[r²SCAN] KCaCO3F (space group P-6m2), +1% biaxial strain in the (0001) plane: total energy per atom referenced to zero strain = 0.799 meV/atom, mean biaxial stress (tension positive) = 1.274 GPa
[PBEsol] Bi3SbTe6, sheet, +1.5% biaxial strain in its plane: total energy per atom referenced to zero strain = 2.934 meV/atom, mean normal membrane stress (tension positive) = 1.027 N/m
[GFN1-xTB (tight binding)] ordered W0.5Mo0.5Se2 (space group P-3m1), (0001) in-plane biaxial strain of +3%: total energy per atom referenced to zero strain = 18.30 meV/atom, mean biaxial stress (tension positive) = 4.814 GPa
[SevenNet-l3i5 (machine-learned potential)] Mn3Ga (space group Pm), +1.5% biaxial strain in the (001) plane, other dimensions held (remark: doubtful): total energy per atom referenced to zero strain = 4.589 meV/atom, mean biaxial stress (tension positive) = 3.769 GPa
[PBE] ZrHf5N6 (space group P-6m2), (11-20) in-plane biaxial strain of -2.4% (remark: doubtful): total energy per atom referenced to zero strain = 26.49 meV/atom
[PET-MAD-S 1.6 (machine-learned potential)] CdSeMoO6, sheet, +3% biaxial strain in its plane: total energy per atom referenced to zero strain = 10.54 meV/atom, mean normal membrane stress (tension positive) = 3.592 N/m
[r²SCAN] AuScGe (space group P6_3mc), (11-20) plane strained biaxially by +3%, remaining dimensions unchanged: total energy per atom referenced to zero strain = 22.22 meV/atom, mean biaxial stress (tension positive) = 6.088 GPa
[SevenNet-l3i5 (machine-learned potential)] Ni3PtGe2Si2 (space group Pm), (001) in-plane biaxial strain of +1.5%: total energy per atom referenced to zero strain = 2.772 meV/atom, mean biaxial stress (tension positive) = 2.123 GPa
[PBEsol] AlGaIn2N4 (space group P3m1), under uniaxial strain of +2.4% in the [0001] direction, other dimensions fixed: total energy per atom referenced to zero strain = 7.089 meV/atom, σ (uniaxial, tension positive) = 7.316 GPa
[PET-OMat-S (machine-learned potential)] Pd5Pt5Ba2 (space group Cmmm), (001) plane strained biaxially by -2.25%, remaining dimensions unchanged: total energy per atom referenced to zero strain = 17.31 meV/atom, mean biaxial stress (tension positive) = -6.654 GPa
[SevenNet-l3i5 (machine-learned potential)] In2GeSiO7 (space group Cm), +3% shear strain between [100] and [010]: total energy per atom referenced to zero strain = 1.632 meV/atom, shear stress = 1.349 GPa
[MACE-MPA-0 (machine-learned potential)] NiPt7 (space group P2/m), (001) in-plane biaxial strain of +1%: total energy per atom referenced to zero strain = 3.002 meV/atom, mean biaxial stress (tension positive) = 3.056 GPa
[SevenNet-0 (machine-learned potential)] NiPtCoMn (space group Pmmm), (001) in-plane biaxial strain of +3%: total energy per atom referenced to zero strain = 6.260 meV/atom, mean biaxial stress (tension positive) = 2.469 GPa
[PBE] GeSiN2O (space group Cm), (100) in-plane biaxial strain of -0.8%: total energy per atom referenced to zero strain = 1.533 meV/atom, mean biaxial stress (tension positive) = -2.060 GPa
[EAM (force field)] B2 AlNi, (110) in-plane biaxial strain of +0.8%: total energy per atom referenced to zero strain = 1.403 meV/atom, mean biaxial stress (tension positive) = 2.427 GPa
[CHGNet 0.3.0 (machine-learned potential)] L21 AlFe2Mn, under uniaxial strain of +2.4% in the [110] direction, other dimensions fixed (remark: not the ground state): total energy per atom referenced to zero strain = 4.654 meV/atom, σ (uniaxial, tension positive) = 4.915 GPa
[PBE] wurtzite MgTe (space group P63mc), +1% biaxial strain in the (11-20) plane: total energy per atom referenced to zero strain = 1.106 meV/atom, mean biaxial stress (tension positive) = 0.527 GPa
[PET-MAD-S 1.6 (machine-learned potential)] C, sheet, +3% biaxial strain in its plane: total energy per atom referenced to zero strain = 46.45 meV/atom, mean normal membrane stress (tension positive) = 8.907 N/m
[EAM (force field)] hcp Mg (space group P6_3/mmc), +2.25% uniaxial strain parallel to [11-20]: total energy per atom referenced to zero strain = 1.958 meV/atom, σ (uniaxial, tension positive) = 1.178 GPa
[MACE-MPA-0 (machine-learned potential)] Ba4Zr3SnO12 (space group P4/mmm), +1% biaxial strain in the (001) plane: total energy per atom referenced to zero strain = 2.773 meV/atom, mean biaxial stress (tension positive) = 2.847 GPa
[LDA] SnGeSeTe (space group R3m), +3% uniaxial strain parallel to [0001]: total energy per atom referenced to zero strain = 2.852 meV/atom, σ (uniaxial, tension positive) = 1.135 GPa
[PET-OMat-S+D3(BJ) (machine-learned potential)] ZrMo2O8 (space group P-3m1), -0.75% biaxial strain in the (0001) plane: total energy per atom referenced to zero strain = 0.611 meV/atom, mean biaxial stress (tension positive) = -0.791 GPa
[SevenNet-l3i5 (machine-learned potential)] Ga3B2N5 (space group I-4m2), +3% shear deformation between [001] and [110]: total energy per atom referenced to zero strain = 3.896 meV/atom, shear stress = 4.533 GPa
[PET-OMAD-S (machine-learned potential)] delta′-Ti2N, (001) in-plane biaxial strain of +1.5%: total energy per atom referenced to zero strain = 6.645 meV/atom, mean biaxial stress (tension positive) = 5.572 GPa